Formula, Symmetry, System, Method, Remark, Result
kesterite SnZnCu2Se4, -, "Cu-site Zr (site 2 of 2), 1 of 10 replaced", r²SCAN, -, lattice constant a 5.784 Å; lattice parameter c 11.43 Å; mean dopant-site bond length (CN = 4) 2.549 Å; relative change in volume per atom 3.495 %
LiH3N3C3O3Cl, R3m, -, GGA-PBEsol, -, calculated largest Eg near the Fermi energy 4.652 eV; calculated energy gap between occupied and unoccupied states 4.652 eV
Pt2FeW(100) slab, I4/mmm, 5.7 Å thin film, MACE-MPA-0 (machine-learned potential), -, surface energy γ 2.4 J m⁻²
NbTi3Ge5Si3, P2, "neutral Nb-on-Ge antisite defect (next to 8 Ge, 2 Nb, 1 Si and 3 Ti), vs. pure elements, 36 atoms/cell", TM, doubtful: it includes the strain energy of another functional's geometry, formation energy E_f 1.6 eV
LuSbI6, C2, "isolated sheet, thickness of 2 layers", rVV10, -, electron affinity χ 3.8 eV
Al3PO7, R3m, "neutral O vacancy (2-fold site), vs. pure elements, 33 atoms/cell", MACE-MPA-0 (machine-learned potential), -, formation energy E_f 5.0 eV
LaAuIn, Pnma, "(010) surface, 9.6 Å film", HSE, -, electron affinity χ 3.5 eV
PtIrW2, P4/mmm, "neutral B in an interstitial position, simulation box of 36 atoms", r²SCAN, -, DOS near EF (about ±0.4 eV) 0.581 states/eV per atom